Simulation summary

hexagonal PrHg2 [P6/mmm] / DFT (PBE) (remark: not the ground state) / E_form: -0.51 eV per atom
MoSTe, ultrathin sheet / MACE-MPA-0 (machine-learned potential) / E_form: -0.55 eV per atom
vacancy-ordered double perovskite cesium hexachloroplatinate / r²SCAN+SOC / E_form: -1.53 eV per atom
Hf3ZrS5Se3 [Pm] / r²SCAN+D3(BJ) / E_form: -1.76 eV per atom
orthorhombic Pb3CdSn2Te3Se3 [Amm2] / DFT-LDA (remark: doubtful: it includes the strain energy of another functional's geometry) / E_form: -0.35 eV per atom
monoclinic BiSbSTe2 [Cm] / PET-OMAD-S (machine-learned potential) / E_form: -0.22 eV per atom
hexagonal ordered GaTe0.5Se0.5 [P63mc] / PBE+D3(BJ) / E_form: -0.41 eV per atom
rhombohedral ordered Ba2Hg0.5Cd0.5Sn [R-3m] / DFT (PBE) / E_form: -0.60 eV per atom
Ca3SSe2 [P-6m2] / DFT (PBE) / E_form: -1.98 eV per atom
trigonal Cd2HgSeTe2 [P3m1] / DFT (PBEsol) / E_form: -0.32 eV per atom
SnPt2S2Se4, ultrathin sheet / r2SCAN meta-GGA / E_form: -0.47 eV per atom
Si3C [R3m] / PET-OMat-S (machine-learned potential) / E_form: 0.26 eV per atom
rhombohedral ordered Mg0.5Zn0.5O [R3m] / SevenNet-l3i5 (machine-learned potential) / E_form: -2.02 eV per atom
tetragonal TiCoNiSi2 [I-4m2] / DFT (PBEsol) / E_form: -0.67 eV per atom
ScHfCo2In [Cmmm] / DFT (PBEsol) (remark: doubtful: it includes the strain energy of another functional's geometry) / E_form: -0.32 eV per atom
rhombohedral ordered BiAl0.5Ga0.5O3 [R3] / SevenNet-l3i5+D3(BJ) (machine-learned potential) / E_form: -1.90 eV per atom
rhombohedral ordered Cd0.8Zn0.2Te [R3m] / r2SCAN meta-GGA / E_form: -0.55 eV per atom
tetragonal RuCuAl2 [P4/mmm] / DFT (PBEsol) / E_form: -0.51 eV per atom
WC-type TaC [P-6m2] / DFT (PBE) / E_form: -0.23 eV per atom; vs measured: TaC (NaCl type, Fm-3m): formation enthalpy = -34.2 kcal/mol (298 K)
monoclinic HfTaSe4 [C2/m] / PBE+D3(BJ) / E_form: -1.04 eV per atom
L21 TiRu2Al / MACE-MPA-0 (machine-learned potential) / E_form: -0.78 eV per atom
B2O3 [R-3c], sheet, 1 layer / DFT-LDA (remark: doubtful: it includes the strain energy of another functional's geometry) / E_form: -2.58 eV per atom
GeSb2S2Te2 [R3m], sheet, 1 layer / PET-OMAD-S (machine-learned potential) (remark: doubtful: it includes the strain energy of another functional's geometry) / E_form: -0.12 eV per atom
rhombohedral ScYO3 [R32] / DFT (PBE) (remark: doubtful: it includes the strain energy of another functional's geometry) / E_form: -3.50 eV per atom
monoclinic ordered W0.5Mo0.5Si2 [C2/m] / optB88-vdW (remark: doubtful: it includes the strain energy of another functional's geometry) / E_form: -0.19 eV per atom
PtNiCuAl3 [P4mm] / DFT (PBEsol) / E_form: -0.61 eV per atom
cubic ordered Al0.75Ga0.25Sb [P-43m] / r2SCAN meta-GGA / E_form: -0.27 eV per atom
Fe3RuZn2Ge2 [I4mm] / DFT-LDA (remark: doubtful: it includes the strain energy of another functional's geometry) / E_form: 0.01 eV per atom
monoclinic ordered Hf0.5Ti0.5SeTe [P2/m] / PET-OMat-S (machine-learned potential) (remark: doubtful: it includes the strain energy of another functional's geometry) / E_form: -0.95 eV per atom
Ge2SbGaTe5 [P3m1] / rVV10 / E_form: -0.11 eV per atom
orthorhombic ordered TlSe0.5S0.5 [Ima2] / PET-OMat-S (machine-learned potential) / E_form: -0.25 eV per atom
orthorhombic Mg4CoNi [C222] / RPBE (remark: doubtful: it includes the strain energy of another functional's geometry) / E_form: -0.03 eV per atom